Calculated properties

r2SCAN run on CdIn2SnO6 (space group R3), uniaxial [1-100] strain of +1.5% finished: mean transverse normal strain = -0.537 %
PBEsol run on BaSr2Zn3O6 (space group C2) finished: incompressibility = 97 GPa